Computed values

## Zn$_3$Se$_2$S in Cc
r2SCAN + spin-orbit coupling results
valence split off energy: 0.28 eV
valence spin splitting: 0.00 meV
conduction spin splitting: 0.00 meV

## RhThSb in F$\bar{4}$3m
r2SCAN + spin-orbit coupling results
valence split off energy: 0.087 eV
valence spin splitting: 8 meV
conduction spin splitting: 0.00 meV